{"compound": "monoclinic RuCo5Al6", "space_group": "#12", "system": "Ni dopant on a Co site (Ni_Co) (site 1 of 3), substituted fraction x = 1/15", "method": "BEEF-vdW", "remark": "doubtful: it includes the strain energy of another functional's geometry", "substitutional energy [eV]": -0.1}
{"compound": "hexagonal HfNiGa (10-10)", "space_group": "#189", "system": "11.8 Å thick", "method": "HSE06 hybrid DFT", "N(E) within ~0.2 eV of E_F [states/eV per atom]": 0.383}